Computed values

According to r2SCAN+U, ArF₄Fe in P2₁/c has a maximum local magnetic moment of 3.19 μB, a saturation magnetisation μ_0M_s of 0.00 T and an energy gain of the FM state over the most stable alternative spin configuration of -16.9 meV per magnetic atom.
According to DFT (r2SCAN), CrKS₄Sn in Pm has a maximum local magnetic moment of 2.78 μB, a saturation magnetisation μ_0M_s of 0.00 T and an energy gain of the FM state over the most stable alternative spin configuration of -20 meV per magnetic atom.